First-principles data

HSE06 ΔSCF on r2SCAN+rVV10 geometries predicts that a surface Ga atom (bonded to 3 O, and to N of the adsorbate; 0.2 Å below the adsorbate-free surface's top heavy atom) beside reacted trisilylamine (split into H8NSi3 (on Ga and O) and H (on Ga)) on adsorbate-free β-Ga2O3(010) (adsorbate coverage of 0.73 per nm²) (remark: its lab check passed, but had no case like this; the surface is metastable, as it has a lower form; its calibration, in a metal, may not carry over; other products may be lower) has a Ga 2p3/2 binding energy (referenced to the vacuum level of the adsorbate-free surface, calibrated to one measured line) of 1123.25 eV.

PBEsol ΔSCF on r2SCAN+rVV10 geometries predicts that a Ga atom (in a molecule with no bond to the surface; bonded to 3 C) of intact adsorbed GaEt3 on uncovered (111) face of CoSi2 with a terminal silicon–cobalt–silicon trilayer (adsorbate coverage of 0.91 per nm²) (remark: its lab check passed, but had no case like this; its calibration, in a metal, may not carry over; at best metastable, as a reacted form is lower; a charge-transfer final state, so the main line may lie higher) has a BE(Ga 2p3/2) relative to the Fermi edge with single-line experimental calibration of 1115.10 eV.

PBEsol ΔSCF on r2SCAN+rVV10 geometries gives a surface Ga atom (bonded to H and 3 N; 0.2 Å above the adsorbate-free surface's top heavy atom) beside the adsorbed product of the step H2 → H* + H* (H2 dissociates at a bond to H) on GaN(10-10) (clean surface) (adsorbate coverage of 1.01 per nm²) (remark: its lab check passed, but had no case like this; its calibration, in a metal, may not carry over; the product may have lower forms) a Ga 2p3/2 binding energy (referenced to the vacuum level of the adsorbate-free surface, calibrated to one measured line) of 1121.75 eV.